{"formula": "Ir4AgB3", "sg": "Pmmm", "xc": "r2SCAN meta-GGA", "states at the Fermi level per eV per atom of its element (Ir 5d)": 0.48, "states at the Fermi level per eV per atom of its element (Ag 4d)": 0.093, "states at the Fermi level per eV per atom of its element (B 2p)": 0.10}
{"formula": "monoclinic CsPN₂", "sg": "C2/c", "xc": "r2SCAN meta-GGA", "energy of formation [eV per atom]": -0.68}
{"formula": "mazorite (barium phosphate)", "xc": "r2SCAN meta-GGA", "mean electron mass [electron masses]": 1.30}
{"formula": "ScTe5", "sg": "Cm", "xc": "r2SCAN+rVV10", "interband ε2 (3 eV)": 16, "interband ε2 (5 eV)": 5.9}
{"formula": "cubic barium platinum indium oxide (Ba₆PtIn₂O)", "sg": "Fm-3m", "xc": "r2SCAN meta-GGA", "states at the Fermi level [per eV per atom]": 0.52}
{"formula": "BaMgAs2", "sg": "Fmm2", "xc": "r2SCAN+rVV10", "interband ε2 (0.5 eV)": 10, "interband ε2 (0.75 eV)": 8.7, "interband ε2 (1 eV)": 7.9, "interband ε2 (1.25 eV)": 7.3, "interband ε2 (1.5 eV)": 7.0, "interband ε2 (2 eV)": 2.9}
{"formula": "tetragonal Zr₄NS", "sg": "I4₁md", "xc": "r2SCAN meta-GGA", "quadrupole coupling size (S) [MHz]": 2.41, "highest NQR line (S) [MHz]": 1.22}
{"formula": "monoclinic hafnium tantalum nitride (HfTaN)", "sg": "C2/m", "xc": "r2SCAN meta-GGA", "interband ε2 (3 eV)": 13, "interband ε2 (5 eV)": 8.5}
{"formula": "monoclinic C₁₂H₁₀N₂O₄SZn", "sg": "C2/c", "xc": "r2SCAN+rVV10", "field gradient Vzz (N) [×10²¹ V/m²]": -5.80, "field gradient's asymmetry (N)": 0.02, "quadrupole coupling size (N) [MHz]": 2.86, "highest NQR line (N) [MHz]": 2.16, "field gradient Vzz (Zn) [×10²¹ V/m²]": 3.28, "field gradient's asymmetry (Zn)": 0.40}
{"formula": "monoclinic sodium silver thorium sulfide (Na₂Ag₂ThS₄)", "sg": "C2/m", "xc": "r2SCAN + spin-orbit coupling", "valence spin splitting [meV]": 0.00, "valence spin splitting coefficient α [eV Å]": 0.00, "conduction spin splitting [meV]": 0.00, "conduction spin splitting coefficient α [eV Å]": 0.00}
{"formula": "monoclinic sodium copper nickel fluoride (Na₂CuNiF₆)", "sg": "P2₁/c", "xc": "r2SCAN+U", "electron mass (along b) [m_e]": 4.0, "electron mass (along a) [m_e]": 30}
{"formula": "monoclinic Y₃Pd₂Pt intermetallic", "sg": "P2₁/m", "xc": "r2SCAN meta-GGA", "states at the Fermi level per eV per atom of its element (Y 4d)": 0.79, "states at the Fermi level per eV per atom of its element (Pd 4d)": 0.10, "states at the Fermi level per eV per atom of its element (Pt 5d)": 0.11}